DFT results

Q: What does r2SCAN+D3(BJ) give for SnSi4CGe4(100) surface (Imm2, #44) (5.7 Å film) (remark: doubtful: it includes the strain energy of another functional's geometry)?
A: The surface energy is 1.1 J/m².